DFT results

Boltzmann equation in PET-MAD, on a structure that the potential relaxed and DFT didn't run on LaSBr [P2_1/c, monoclinic], temperature: 300 finished: off-diagonal fraction κOD/κL at room temperature (phonon Boltzmann transport, MLFF) = 10 %, relative contribution of four-phonon processes to the scattering of heat-carrying modes at room temperature, from the Boltzmann transport equation with a machine-learned potential = 8 %, Λ at κ_cum/κL = 0.5 (MLP-based phonon BTE, 300 K) = 6.4 nm